Computed values

## HfO$_2$ in the polar orthorhombic Pca2_1 phase, +1% biaxially strained (111) film, homogeneous polarization reversal by polar/spacer layer interchange
r2SCAN+rVV10 results
remark: not checked against measurements
ferroelectric switching energy barrier: 82.4 meV per formula unit
spontaneous polarisation along c, taken as half the switched charge: 51.6 μC cm⁻²
spontaneous polarisation normal to the film surface, P$_s$,⊥: 29.7 μC cm⁻²

## silicon-doped Hf$_{0.5}$Zr$_{0.5}$O$_2$ in the polar Pca2_1 phase, Si on 6.25% of cation sites, (111)-oriented film at -2% epitaxial strain, biaxial, one Hf$_{15}$Zr$_{15}$Si$_2$O$_{64}$ special quasirandom structure, uniform switching through the t-phase
r2SCAN+rVV10 results
remark: not checked against measurements; the path passes a structure below both polar states; the tetragonal structure is distorted
ferroelectric switching energy barrier: 9.4 meV per formula unit

## wurtzite-type AlN with indium on 8.33% of the cation sites, segregated to every second (0001) plane, stress-free conditions, Al$_{44}$In$_4$N$_{48}$ computational cell, concerted polarization reversal of the whole cell via the layered hexagonal geometry
DFT-PBEsol results
remark: not checked against measurements
ferroelectric switching energy barrier: 247.5 meV per formula unit
total energy change on polarization reversal with the dopant configuration frozen: 0.0 meV per formula unit
spontaneous polarisation along c, taken as half the switched charge: 132.0 μC cm⁻²

## polar Pca2₁ HfO$_2$ with cation-site fractions of 3.12% In and 3.12% Nb, stress-free, single Hf$_{30}$InNbO$_{64}$ special quasirandom structure, lowest-barrier path found without constraints for polarization reversal in 32 formula units
HSE06 on r2SCAN+rVV10 geometries results
remark: not checked against measurements
ferroelectric switching energy barrier: 69.6 meV per formula unit

## wurtzite ZnO with Na on 16.7% of the cation sites and Al on 16.7% of the cation sites, stress-free, one quasi-random Zn32Na8Al8O48 cell, uniform polarization reversal through the layered hexagonal structure
DFT-r2SCAN results
remark: not checked against measurements
ferroelectric switching energy barrier: 78.0 meV per formula unit
total energy change on polarization reversal with the dopant configuration frozen: -3.8 meV per formula unit
spontaneous polarisation along c, taken as half the switched charge: 82.2 μC cm⁻²

## cation-deficient wurtzite Al$_{0.75}$Sc$_{0.25}$N with 2.08% of cation sites vacant to compensate Zr on 6.25% of cation sites, zero external stress, single Al$_{32}$Sc$_{12}$Zr$_3$N$_{48}$ SQS cell, concerted ferroelectric switching via layered hexagonal geometry
r2SCAN+rVV10 results
remark: not checked against measurements
ferroelectric switching energy barrier: 88.4 meV per formula unit
total energy change on polarization reversal with the dopant configuration frozen: 9.7 meV per formula unit
spontaneous polarisation along c, taken as half the switched charge: 101.5 μC cm⁻²

## AlN (wurtzite), Ca content 16.7% and Ti content 16.7% of cation sites, stress-free, single Al$_{32}$Ca$_8$Ti$_8$N$_{48}$ special quasirandom structure, lowest-barrier path found without constraints for polarization reversal in 48 formula units
r2SCAN+rVV10 results
remark: not checked against measurements
ferroelectric switching energy barrier: 61.0 meV per formula unit

## Pca2_1 HfO$_2$:Zr (50% of cation sites) with the dopants placed in successive adjacent cation planes perpendicular to the polar phase's c axis, polarization flipped uniformly in a stress-free Hf$_{16}$Zr$_{16}$O$_{64}$ cell, polar layers and nonpolar spacers trading roles
DFT-r2SCAN results
remark: not checked against measurements; another path to the same state is lower
ferroelectric switching energy barrier: 66.7 meV per formula unit

## wurtzite Al0.67Sc0.33N with B on 4.17% of the cation sites, stress-free, one quasi-random Al30Sc16B2N48 cell, uniform polarization reversal through the layered hexagonal structure
DFT-r2SCAN results
remark: not checked against measurements
ferroelectric switching energy barrier: 121.7 meV per formula unit
total energy change on polarization reversal with the dopant configuration frozen: 1.4 meV per formula unit

## Al$_{0.75}$Sc$_{0.25}$N (wurtzite), Ca content 2.08% and Zr content 2.08% of cation sites, zero external stress, single Al$_{34}$Sc$_{12}$ZrCaN$_{48}$ SQS cell, concerted ferroelectric switching via layered hexagonal geometry
DFT-PBEsol results
remark: not checked against measurements
ferroelectric switching energy barrier: 83.3 meV per formula unit
total energy change on polarization reversal with the dopant configuration frozen: 8.9 meV per formula unit
spontaneous polarisation along c, taken as half the switched charge: 112.8 μC cm⁻²

## wurtzite Ga$_{0.75}$Sc$_{0.25}$N doped with 2.08% In on the cation sites, zero external stress, single Ga$_{35}$Sc$_{12}$InN$_{48}$ SQS cell, concerted ferroelectric switching via layered hexagonal geometry
DFT (LDA) results
remark: not checked against measurements
ferroelectric switching energy barrier: 252.2 meV per formula unit
total energy change on polarization reversal with the dopant configuration frozen: 3.5 meV per formula unit
spontaneous polarisation along c, taken as half the switched charge: 123.5 μC cm⁻²

## wurtzite Al0.67Sc0.33N with Ga on 25% of the cation sites, stress-free, one quasi-random Al20Sc16Ga12N48 cell, lowest unconstrained path found for polarization reversal in 48 formula units
HSE06 on r2SCAN+rVV10 geometries results
remark: not checked against measurements
ferroelectric switching energy barrier: 66.8 meV per formula unit

## polar orthorhombic (Pca21) ZrO2 with Sr on 3.12% of the cation sites and compensating vacancies on 1.56% of the O sites, (001) film at 0% biaxial strain, one quasi-random Zr31SrO63 cell, uniform polarization reversal with oxygen crossing the cation planes, through Pbcm
DFT-r2SCAN results
remark: not checked against measurements
ferroelectric switching energy barrier: 142.5 meV per formula unit
total energy change on polarization reversal with the dopant configuration frozen: -0.1 meV per formula unit
spontaneous polarisation along c, taken as half the switched charge: 65.9 μC cm⁻²

## polar orthorhombic (Pca21) Hf0.5Zr0.5O2 with Ca on 3.12% of the cation sites and compensating vacancies on 1.56% of the O sites, stress-free, one quasi-random Zr16Hf15CaO63 cell, uniform polarization reversal through the tetragonal structure
DFT-r2SCAN results
remark: not checked against measurements
ferroelectric switching energy barrier: 48.1 meV per formula unit
total energy change on polarization reversal with the dopant configuration frozen: 16.5 meV per formula unit
spontaneous polarisation along c, taken as half the switched charge: 47.2 μC cm⁻²

## polar orthorhombic (Pca21) Hf0.5Zr0.5O2 with Sc on 6.25% of the cation sites and compensating vacancies on 1.56% of the O sites, stress-free, one quasi-random Hf15Zr15Sc2O63 cell, lowest unconstrained path found for polarization reversal in 32 formula units
DFT (LDA) results
remark: not checked against measurements; its saddle is one of uniform reversal
ferroelectric switching energy barrier: 37.8 meV per formula unit

## Mg,O-codoped wurtzite GaN with 8.33% of the cation sites occupied by Mg and 8.33% of the anion sites by O, stress-free, single Ga$_{44}$Mg$_4$N$_{44}$O$_4$ special quasirandom structure, lowest-barrier path found without constraints for polarization reversal in 48 formula units
DFT-r2SCAN results
remark: not checked against measurements
ferroelectric switching energy barrier: 102.3 meV per formula unit

## polar orthorhombic (Pca21) Hf0.5Zr0.5O2 with Sc on 6.25% of the cation sites and compensating vacancies on 1.56% of the O sites, (111) film at +3% biaxial strain, one quasi-random Hf15Zr15Sc2O63 cell, lowest unconstrained path found for polarization reversal in 32 formula units
DFT (LDA) results
remark: not checked against measurements
ferroelectric switching energy barrier: 13.2 meV per formula unit

## polar orthorhombic (Pca21) ZrO2 with Ti on 6.25% of the cation sites, (111) film at -1% biaxial strain, one quasi-random Zr30Ti2O64 cell, uniform polarization reversal through the tetragonal structure
HSE06 on r2SCAN+rVV10 geometries results
remark: not checked against measurements
ferroelectric switching energy barrier: 29.0 meV per formula unit

## polar Pca2₁ Hf$_{0.5}$Zr$_{0.5}$O$_2$ with cation-site fractions of 6.25% Ga and 6.25% Ta, fully relaxed, one Hf$_{14}$Zr$_{14}$Ga$_2$Ta$_2$O$_{64}$ SQS, uniform switching through the tetragonal P4_2/nmc structure
DFT-PBEsol results
remark: not checked against measurements
ferroelectric switching energy barrier: 37.3 meV per formula unit
total energy change on polarization reversal with the dopant configuration frozen: 2.2 meV per formula unit
spontaneous polarisation along c, taken as half the switched charge: 50.4 μC cm⁻²

## wurtzite Al$_{0.67}$Sc$_{0.33}$N doped with 8.33% La on the cation sites, +1% biaxially strained (0001) film, disorder represented by a single Al$_{28}$Sc$_{16}$La$_4$N$_{48}$ SQS, concerted polarization flip through the flat-layered hexagonal structure
HSE06 on r2SCAN+rVV10 geometries results
remark: not checked against measurements
ferroelectric switching energy barrier: 244.1 meV per formula unit

## wurtzite Ga$_{0.75}$Sc$_{0.25}$N doped with 25% Al on the cation sites, stress-free, single Ga$_{24}$Sc$_{12}$Al$_{12}$N$_{48}$ special quasirandom structure, lowest-barrier path found without constraints for polarization reversal in 48 formula units
DFT-PBEsol results
remark: not checked against measurements
ferroelectric switching energy barrier: 79.2 meV per formula unit

## GaN (wurtzite), Zn content 33.3% and Nb content 16.7% of cation sites, zero external stress, single Ga$_{24}$Zn$_{16}$Nb$_8$N$_{48}$ SQS cell, concerted ferroelectric switching via layered hexagonal geometry
DFT-r2SCAN results
remark: not checked against measurements
ferroelectric switching energy barrier: 221.3 meV per formula unit
total energy change on polarization reversal with the dopant configuration frozen: -5.9 meV per formula unit
spontaneous polarisation along c, taken as half the switched charge: 121.1 μC cm⁻²

## polar orthorhombic (Pca21) HfO2 with Sm on 6.25% of the cation sites and compensating vacancies on 1.56% of the O sites, stress-free, one quasi-random Hf30Sm2O63 cell, uniform polarization reversal with oxygen crossing the cation planes, through Pbcm
DFT-PBEsol results
remark: not checked against measurements
ferroelectric switching energy barrier: 157.7 meV per formula unit
total energy change on polarization reversal with the dopant configuration frozen: 3.9 meV per formula unit
spontaneous polarisation along c, taken as half the switched charge: 66.8 μC cm⁻²

## Hf,C-codoped wurtzite AlN with 4.17% of the cation sites occupied by Hf and 4.17% of the anion sites by C, zero external stress, single Al$_{46}$Hf$_2$C$_2$N$_{46}$ SQS cell, concerted ferroelectric switching via layered hexagonal geometry
DFT-r2SCAN results
remark: not checked against measurements
ferroelectric switching energy barrier: 213.7 meV per formula unit
total energy change on polarization reversal with the dopant configuration frozen: 7.0 meV per formula unit
spontaneous polarisation along c, taken as half the switched charge: 129.6 μC cm⁻²

## polar orthorhombic (Pca21) Hf0.5Zr0.5O2 with Ga on 12.5% of the cation sites and Ta on 12.5% of the cation sites, stress-free, one quasi-random Hf12Zr12Ga4Ta4O64 cell, uniform polarization reversal with oxygen crossing the cation planes, through Pbcm
r2SCAN+rVV10 results
remark: not checked against measurements
ferroelectric switching energy barrier: 134.3 meV per formula unit
total energy change on polarization reversal with the dopant configuration frozen: 1.5 meV per formula unit
spontaneous polarisation along c, taken as half the switched charge: 80.1 μC cm⁻²

## polar orthorhombic (Pca21) HfO2 with Ti on 9.38% of the cation sites, stress-free, one quasi-random Hf29Ti3O64 cell, lowest unconstrained path found for polarization reversal in 32 formula units
DFT (LDA) results
remark: not checked against measurements; the saddle is unconfirmed
ferroelectric switching energy barrier: 52.5 meV per formula unit

## polar orthorhombic (Pca21) HfO2 with La on 6.25% of the cation sites and Mo on 3.12% of the cation sites, stress-free, one quasi-random Hf29La2MoO64 cell, uniform polarization reversal through the tetragonal structure
DFT (LDA) results
remark: not checked against measurements
ferroelectric switching energy barrier: 46.0 meV per formula unit
total energy change on polarization reversal with the dopant configuration frozen: -11.1 meV per formula unit
spontaneous polarisation along c, taken as half the switched charge: 54.4 μC cm⁻²

## wurtzite GaN doped with 50% Sc on the cation sites, (0001) film, equibiaxial strain +2%, one SQS realization (Ga$_{24}$Sc$_{24}$N$_{48}$), lowest unconstrained path found for polarization switching in 48 f.u.
DFT-PBEsol results
remark: not checked against measurements
ferroelectric switching energy barrier: 38.9 meV per formula unit

## polar orthorhombic (Pca21) ZrO$_2$ with Ca on 3.12% of the cation sites and compensating vacancies on 1.56% of the O sites, uniform cation-plane-crossing switching path through Pbcm (oxygen crosses), (111) film, ε$_{biax}$ = -1%, one quasirandom Zr$_{31}$CaO$_{63}$ cell
DFT (LDA) results
remark: not checked against measurements
ferroelectric switching energy barrier: 130.1 meV per formula unit
total energy change on polarization reversal with the dopant configuration frozen: 0.0 meV per formula unit
spontaneous polarisation along c, taken as half the switched charge: 64.6 μC cm⁻²

## polar orthorhombic (Pca2_1) ZrO$_2$, Gd on 3.12% of cation sites, Sc on 3.12% of cation sites, compensating O vacancies on 1.56% of O sites, unstressed, one Zr$_{30}$GdScO$_{63}$ SQS, uniform polarization inversion, SA-type oxygen displacement across the cation planes, Pbcm structure on the path
HSE06 on r2SCAN+rVV10 geometries results
remark: not checked against measurements
ferroelectric switching energy barrier: 162.2 meV per formula unit

## wurtzite GaN with La on 8.33% of the cation sites, stress-free, one quasi-random Ga44La4N48 cell, lowest unconstrained path found for polarization reversal in 48 formula units
r2SCAN+rVV10 results
remark: not checked against measurements
ferroelectric switching energy barrier: 88.3 meV per formula unit

## polar orthorhombic (Pca21) HfO2 with Ce on 12.5% of the cation sites, with the dopants clustered on neighbouring sites, stress-free, Hf28Ce4O64 cell, uniform polarization reversal through the tetragonal structure
HSE06 on r2SCAN+rVV10 geometries results
remark: not checked against measurements
ferroelectric switching energy barrier: 55.3 meV per formula unit